First-principles data

Formula, Space group, Case, Functional, Remark, Result
Fe5PtPdNi3 (010) surface, "Amm2, No. 38", 5.4 Å film, HSE, -, net magnetic moment μ 1.98 μ_B/atom
TiTaB3, Cmcm, -, optB88-vdW, -, density of states within about 0.4 eV of the Fermi energy 0.185 states/eV per atom
PdAu4In, -, "thin (100)-oriented layer, about 9 Å thick (on the ordered crystal's own axes), with Cu for the outermost Au", GGA-PBEsol, -, mean NN distance 2.553 Å; geometric thickness (center to center of the outermost atoms) 6.385 Å; substituent–host NN distance in the slab 2.526 Å
tantalum ditelluride, "P-6m2, No. 187", "2D sheet, 2 layers", DFT-LDA, -, cleaving energy 0.47 J m⁻²
ZrV2, P63/mmc, "Mo substituting for V (site 2 of 2), 1 in 24", GGA-PBEsol, -, density of states within about 0.4 eV of the Fermi energy 1.508 states/eV per atom
SnGe3Se3Te, "Cm, No. 8", -, r²SCAN, doubtful, average electron effective mass 0.24 m_0
HfNi2As2, "P-3m1, No. 164", -, GGA-PBEsol, -, mean atomic volume 15.5 A^3/atom
Zr5Ru (100) surface, "C2/m, No. 12", 5.1 Å film, r²SCAN, -, surface energy σ 1.61 J m⁻²
Sr3Al2Sn4, "C2/m, No. 12", -, r²SCAN, -, density of states within about 0.4 eV of the Fermi energy 0.155 states/eV per atom
Nb4O5, P42/nmc, -, optPBE-vdW, -, density of states within about 0.4 eV of the Fermi energy 0.325 states/eV per atom
Ta4Pt4Si3Ge, "Pm, No. 6", -, HISS+SOC, -, density of states within about 0.4 eV of the Fermi energy 0.354 states/eV per atom
Na2ScSbSe4, "P2/m, No. 10", "germanium-for-antimony substitution, 1 in 4", r²SCAN, -, calculated largest energy gap near the Fermi level 1.425 eV; calculated HOMO-LUMO gap 0.000 eV
half-Heusler HfPtPb, F-43m, "(110) surface, 6.8 Å film", vdW-DF-C09, doubtful: it includes the strain energy of another functional's geometry, surface energy σ 1.85 J m⁻²
ordered CdSe0.5Te0.5, "P3m1, No. 156", "neutral hydrogen at an interstitial site, 36-atom cell, from the pure elements", r2SCAN+D3(BJ)-ATM+SOC, doubtful: it includes the strain energy of another functional's geometry, defect formation energy 1.89 eV
SrRuRhSi2, I-4m2, "(100) surface, 6.2 Å film", DFT-LDA, -, calculated band-gap energy 0.00 eV
LaYbH2O4, "Pm, No. 6", -, GGA-PBEsol, -, average electron effective mass 0.51 m_0